Computed values

[r2SCAN-D4//ωB97X-D3(BJ)] production of NH₂⁻ plus GeH(NH₂)₂ by dissociative attachment of a free electron to vapor-phase GeH(NH₂)₃ (remark: not checked against measurements): thermochemical threshold Eth(0 K) = 2.89 eV
[ωB97M-V//ωB97X-D3(BJ)] AlBrI + I⁺ + 2e⁻ channel in the electron ionization of gas-phase AlBrI₂ (remark: not checked against measurements): thermochemical threshold Eth(0 K) = 13.66 eV
[DFT-r2SCAN] cubic TaN (Fm3̄m), under [110] uniaxial tensile stress (remark: in r2SCAN the structure is unstable, or nearly so, even before it's strained): Young's modulus E in the linear elastic regime = 163 GPa
[HSE06 on r2SCAN+rVV10 geometries] a free-standing (112) film of 8 cation layers cut from tetragonal (P42/nmc) HfO2, indexed on a 3.6 × 3.6 × 5.2 Å cell, with 1 × (O replaced by NH) on each face per 36 Å² cell (remark: this method missed its lab check; it may have no barrier to the lower form; sensitive to the arrangement of H; only metastable; the k-mesh can miss a band edge): ionization energy from the bulk VBM averaged over both surfaces = 8.03 eV
[r2SCAN+rVV10] otherwise hydrogen-terminated silicon (001)-2×1 surface in which the first atom shares its dimer with one carbon atom, reaction Cl* + H* → HCl(g) (recombinative desorption) at neighbouring atoms of two dimers in one row (Si-Cl and Si-H), A = 2.36 nm² per surface cell (remark: the saddle may be that of another motion): zero-point correction to the activation barrier = -0.06 eV
[optB88-vdW//rev-vdW-DF2] the reaction CH3CH* → CH2CH* + H* on Si-terminated PtSi(011) (axes b < a < c) (remark: not checked against measurements): reaction energy at infinite separation of the adsorbed species = -0.57 eV
[RPBE on r2SCAN+rVV10 geometries] one Nb atom on free-standing monolayer h-BN with a single B vacancy whose 3 rim atoms are replaced by O (remark: not checked against measurements; assumes that the spin changes freely): permeation barrier across the sheet, referenced to the lowest-energy site = 1.73 eV
[transition-state theory on ωB97M-V//r2SCAN+rVV10] β-Si3N4(0001) with 6.0 OH and 6.0 NH per nm², reaction Mo(cht)(CO)3 → Mo(cht)(CO)2* + CO (Mo(cht)(CO)3 = tricarbonyl(cycloheptatriene)molybdenum), 1.50 nm² cell, gas at 10 Pa (remark: not checked against measurements; the slab has a lower form): Ea for desorption of the gaseous product (Arrhenius, 250 °C) = 0.11 eV, log10(k_des/s⁻¹) of the gaseous product at 250 °C = 12.5
[PBE0-D3(BJ)//ωB97X-D3(BJ)] the gas-phase dissociative electron attachment e⁻ + IrI(CO) → Ir(CO) + I⁻ (remark: not checked against measurements; a ground state's spin is unsure): thermochemical threshold Eth(0 K) = -0.52 eV
[r2SCAN-D4/SMD//B3LYP-D4 with 12 explicit outer waters] the aqueous equilibrium [Y(H2O)8]³⁺ + C2H4O7P2⁴⁻ ⇌ [Y(C2H5O7P2)(OH)(H2O)6]⁻ + H2O, ligand, in any protonation state: 1-hydroxyethane-1,1-diphosphonate (remark: the same calculation in ωB97M-V/SMD missed its lab check; the method's mean absolute error on like measurements is 1.9 log units): log₁₀ K_bind (25 °C) = 15.4
[HSE06 on r2SCAN geometries] In-Ga-Zn oxide (amorphous, 3:1:2 metal atomic ratio), O atom (bonded to 2 In and 2 Zn; to 1 In and 2 Zn without the defect; 2.50 Å from the defect) at interstitial H (charge -1; as H on metal; nearest metals Zn at 1.7 Å, In at 2.0 Å, Ga at 2.9 Å, Zn at 2.9 Å and Zn at 3.2 Å) (remark: such values missed their lab check; a learned potential made the glass; usually not the lowest form at this charge): C_Q (e²qQ/h) of ¹⁷O = -3.08 MHz
[DFT-PBEsol] Σ21 (541)[-111] symmetric tilt grain boundary in rock-salt TiN (remark: not checked against measurements): grain boundary formation energy = 2.485 J m-2
[RPBE//rev-vdW-DF2] SiFCH₃ adspecies on the Si termination of NbSi₂(101̄2) (remark: the same calculation in rev-vdW-DF2 missed its lab check): reaction energy of formation from gaseous CH₄, SiH₄, HF and H₂ = -0.80 eV
[r2SCAN + Landauer transport] substitutional Ta on the Ni site at the Σ5(310)[001] symmetric tilt grain boundary of CsCl-type NiAl, solute coverage 1.29 atoms/nm² (remark: this method missed its lab check on pure metals' clean boundaries; may not be converged): added area-specific resistance vs. the undoped boundary = 0.401 fΩ m², resistance–area product (RA) = 0.976 fΩ m², mean electron reflection probability = 49.4 %, specific Landauer conductance (per unit area) = 0.5063 ×10¹⁵ S/m²
[rev-vdW-DF2] CHCHCHCHC adsorbed on CsCl-type RuSi(110) with Ru/Si termination (remark: this method missed its lab check; the surface itself rearranges): ΔE_form (ref. CH₄(g) and H₂(g)) = 5.89 eV
[ωB97X-D3(BJ)] gaseous Rh(OH)3⁺, doublet, cation of: trihydroxorhodium: Hirshfeld atomic charge of Rh = 0.95 e, minimum Hirshfeld charge of any OH ligand = 0.01 e, highest Hirshfeld charge on an OH ligand = 0.02 e, Hirshfeld atomic spin population of rhodium = 0.85, minimum hydroxo ligand spin population (Hirshfeld) = 0.04, maximum Hirshfeld spin population (α − β) of one coordinated OH group = 0.07
[optB88-vdW//r2SCAN+rVV10] methylated amorphous SiO2 (a model of SiOCH), with 2.8 Si-CH3 and 1.4 OH per nm², carrying the product of O-H* + Ru(C6H6)(chd) → O-Ru(C6H6)(chd·H)*, reaction Ru(C6H6)(chd·H)* + H2 → Ru(chd·H)(H2)* + C6H6 (with further changes of bonds), 1.45 nm² cell (remark: not checked against measurements; a lower path may exist; one patch of a glass that a learned potential made; the slab may have a lower form): activation barrier from the adsorbed state = 1.21 eV, transition-state level, with the zero of energy at the separated reactants = 1.11 eV
[DFT-r2SCAN] O-vacancy defect in a-In-Ga-Zn-O of metal composition In:Ga:Zn = 3:2:1 (atomic), mean across sites (remark: a learned potential made the glass; not checked against measurements): minimum one-hop energy barrier for vacancy migration, charge +2 = 0.61 eV
[DFT-r2SCAN] In-Ga-Zn oxide (amorphous, 2:1:1 metal atomic ratio), O atom (bonded to 1 In, 1 Ga and 1 Zn; 2.22 Å from the defect) at an O vacancy (charge +2; the missing O was bonded to 3 In and 1 Zn; nearest metals In at 2.1 Å, In at 2.4 Å, Zn at 2.5 Å, In at 2.8 Å and Zn at 3.1 Å) (remark: not checked against measurements; a learned potential made the glass; includes a lasting rearrangement of the glass; without the cell's charged background, about 0.2 eV higher per unit of positive charge; with the core hole its sign may differ): initial-state chemical shift of the O 1s binding energy from its mean in the defect-free film = -0.17 eV, O 1s binding energy shift without final-state effects, relative to the same atom in the absence of the defect = 0.10 eV
[DFT-r2SCAN] Y- and Nb-codoped o-ZrO₂ (Pca2₁), Y at 6.25% and Nb at 6.25% of the cation sublattice, one Zr₂₈Y₂Nb₂O₆₄ quasi-random supercell as a single-domain (001) film, equibiaxial strain of +2%, Voigt axes set with 1 on the long axis and 3 on the polarization vector counted from the fluorite structure (remark: not checked against measurements): 33 component of the piezoelectric stress tensor e = -2.49 C/m2, 31 component of the piezoelectric stress tensor e = -4.23 C/m2, 32 component of the piezoelectric stress tensor e = -2.69 C/m2, 15 component of the piezoelectric stress tensor e = -0.73 C/m2, 24 component of the piezoelectric stress tensor e = 0.51 C/m2
[DFT-HSE06] interstitial O in a stack of monoclinic HfO₂(010) between TiN(001) electrodes with 3.7 extra O per nm², 1.7 angstrom from the electrode's outer atomic plane at interface no. 1, 9.4×10¹³ per square centimetre (remark: one site in one model): number of electrons transferred from the defect to the electrode (Bader) = -1.06, oxygen Bader charge = -1.23 e
[ωB97M-V//ωB97X-D3(BJ)] gas-phase dissociation CoEt(CO)3⁻ (rearranged) → Co(CO)3 + C2H5⁻ (remark: not checked against measurements; the double hybrid and the other functionals disagree): E_diss at 0 K = 3.14 eV
[PBEsol ΔSCF on r2SCAN+rVV10 geometries] clean α-Al₂O₃(0001), Si atom (in H5Si2; bonded to 2 H and Si, and to O of the surface) of reacted Si2H6 (split into H5Si2 (on O) and H (on Al)), surface concentration Γ = 0.73 nm⁻² (remark: its lab check passed, but had no case like this; other products may be lower): silicon 2p3/2 ionisation energy referred to the adsorbate-free surface's vacuum level after calibration against a single measured line = 106.89 eV
[r2SCAN with semicore states] In-Ga-Zn oxide (amorphous, 5:1:6 metal atomic ratio), In atom (bonded to 6 O at 2.19 to 2.42 Å), no defects, quench #3 (remark: such values missed their lab check, which had only other elements; a learned potential made the glass): ¹¹⁵In quadrupole coupling C_Q (eQV_zz/h) = 124 MHz
[ωB97X-D3(BJ)] gaseous GeH2(thf), name: dihydrido(tetrahydrofuran)germanium: zero point energy (ZPE) = 3.644 eV
[CCSD(T)//ωB97X-D3(BJ)] gas-phase WSF₃ fragmenting into WF₃ and atomic sulfur (remark: not checked against measurements; some of this molecule's thresholds have a large triples correction; a ground state's spin is unsure): bond cleavage energy at 0 K = 4.91 eV
[DFT (LDA)] Ce-alloyed polar Pca2₁ ZrO₂ with Ce on 6.25% of cation sites, film orientation (111), biaxial strain -1%, one Zr₃₀Ce₂O₆₄ SQS, switching path: uniform, via tetragonal (remark: not checked against measurements): ferroelectric switching barrier = 30.8 meV per formula unit, relative energy of the reversed state (initial state = 0, dopants not redistributed) = 5.2 meV per formula unit, switched charge density along c divided by two (Ps) = 55.2 μC cm⁻²
[ωB97M-V//r2SCAN+rVV10 with a CCSD(T) cluster correction] (110)-oriented silicon terminated with one hydrogen per topmost surface atom, reaction Si-H* + Si2H6 → Si-SiH3* + SiH4, A = 1.25 nm² per cell (remark: r2SCAN+rVV10 missed its lab check on barriers): transition-state level, with the zero of energy at the separated reactants = 2.45 eV
[RPBE//rev-vdW-DF2] elementary step CCHCH₂CCCHCHC* + * → CCHCHCCCH₂CC* + H* on Ir(211) (remark: not checked against measurements): reaction energy at infinite separation of the adsorbed species = -0.49 eV
[optB86b-vdW] antiparallel PtS₂ homobilayer switching from AbC AcB to AbC BaC stacking by interlayer sliding, compressive normal stress of 8 GPa across the layers, letters run bottom to top, capital letters denote anions (remark: not checked against measurements): a (fixed at the monolayer value) = 3.544 Å, change in the electrostatic potential jump, upper minus lower vacuum = -361.2 mV, switchable 2D polarization (half the absolute change in out-of-plane dipole moment per unit area) = 1.599 pC/m, monolayer C11^2D = 86.7 N/m, monolayer C12^2D = 24.2 N/m
[r2SCAN + SOC] stage-1 RbC₈, r²SCAN geometry, a < b < c setting: ballistic conductance per unit area across the (111) plane = 0.406 ×10¹⁵ S/m²
[LAK ΔSCF on r2SCAN geometries] amorphous In-Ga-Zn oxide (In:Ga:Zn = 10:1:1), In atom (with a share of the trapped electrons; neighbours O at 2.11, 2.15, 2.16 and 2.16 Å; nearest metal In at 3.05 Å; 1.97 Å from the defect) at an O vacancy (charge 0; the missing O was bonded to 4 In; nearest metals In at 2.0 Å, In at 2.0 Å, In at 2.5 Å, In at 3.0 Å and Zn at 3.4 Å) (remark: not checked against measurements; a learned potential made the glass; it may ionize in a larger cell): In 3d XPS binding energy shift vs. the mean over In atoms in the defect-free film = -0.60 eV